With PET-OMat-S (machine-learned potential), we obtain for YCoIn5 (P4/mmm) (+0.8% uniaxial strain along [001]) an energy relative to the unstrained structure of 0.369 meV per atom and a uniaxial stress (tension positive) of 0.658 GPa.